Within mBEEF, a (0001)-oriented surface of rhombohedral Pd3AuSb8 in R-3 (3.8 Å thick layer) is found to have a DOS near EF (about ±0.2 eV) of 0.359 states/eV per atom.

Within HISS, a (010)-oriented surface of orthorhombic CoAsS in Pmn21 (9.1 Å thick layer) (remark: doubtful: this k-mesh is coarse for a metal) is found to have a workfunction of 4.83 eV.

A two-dimensional crystal of monoclinic LiScI4 in C2/m (layer count 4) was studied in MS2 (remark: doubtful), where its me* equals 0.82 mₑ.

Within rVV10, P-site S (next to 3 P) in monoclinic P2Se in P21/m (1 out of 16) is found to have an energy of substitution of 0.57 eV.

Pt-site Au in tetragonal BaPtN in P42/mmc (1 out of 8) was studied in AM05, where its DOS near EF (about ±0.4 eV) equals 0.344 states/eV per atom.

Within DFT-HSE06, Nb substituting for Mo in Ti2WMoTe8 in Pmm2 (1 in 4) is found to have a DOS near EF (about ±0.4 eV) of 0.411 states/eV per atom.

Within vdW-DF-cx, rhombohedral ordered PtTe0.875Se0.125 in R3m (remark: doubtful: it includes the strain energy of another functional's geometry) is found to have a heat of formation of -0.15 eV/atom.

A (010)-oriented surface of monoclinic MoNiB2 in P21/m (4.5 Å thick layer) was studied in DFT-HSE06, where its theoretical band gap equals 0.00 eV.

A neutral Si vacancy (site 4 of 5) in orthorhombic ordered Si0.5Ge0.5 in Pmm2 (64-atom simulation cell, Ge-rich chemical potentials) was studied in PET-OMAD-S (machine-learned potential) (remark: doubtful: a label or description may not fit the structure that was computed), where its energy of formation equals 2.57 eV.

CaC2-type BaO2 was studied in DFT-HSE06, where its theoretical band gap equals 3.72 eV.

A neutral Cr-on-P antisite defect in triclinic CrVP2O8F2 in P-1 (28-atom simulation cell) was studied in DFT-PBEsol, where its net μ_spin per cell equals 7 μ_B and its highest spin magnetic moment among all atomic sites equals 2.225 μ_B.

Within HSEsol, As substituting for Ga in MnGaGe in P4/nmm (1 in 8) is found to have a DOS near EF (about ±0.4 eV) of 0.325 states/eV per atom, a spin polarization near the Fermi level of -29.67 %, a net μ_spin per cell of 24.49 μ_B and a highest spin magnetic moment among all atomic sites of 3.370 μ_B.